First-principles data

crystal, symmetry, system, method, remark, result
Sr2GdRuO6, "P21/c, no. 14", "neutral antisite Sr on the Gd sublattice (Sr_Gd), 40 atoms per supercell", PBEsol, not the ground state, computed gap between filled and empty levels 0.000 eV
beta-magnesium pyrovanadate, -, "As at the O position (As_O) (site 2 of 7), dopant: As, 3.57%", revM11, -, computed gap between filled and empty levels 7.367 eV; net spin moment of the cell 3 μB; largest spin moment on one atom 1.102 μB
AgSn2As3, Cc, "In substituting for Sn (site 2 of 2), 1 in 12", HSE06, -, computed gap between filled and empty levels 0.000 eV
ilmenite CoMnO3, -, "vanadium at the Mn position, 1 out of 8", HSE06, -, computed gap between filled and empty levels 2.134 eV; net spin moment of the cell 2 μB; largest spin moment on one atom 2.720 μB
ordered PbSe0.5Te0.5, "P2/m, no. 10", -, DD-r²SCANH, -, computed gap between filled and empty levels 0.906 eV
Si2GeSn, P2/m, "Al substituting for Si (next to 1 Ge and 3 Si), 1 in 16", HSE06, -, computed gap between filled and empty levels 0.000 eV
MgVO3, "Cmcm, no. 63", -, HSE06, -, computed gap between filled and empty levels 3.869 eV; largest spin moment on one atom 0.715 μB
YCuO3, "Pnma, no. 62", "neutral O vacancy (V_O) (next to 1 Cu), 40 atoms per supercell", r2SCAN, -, computed gap between filled and empty levels 0.021 eV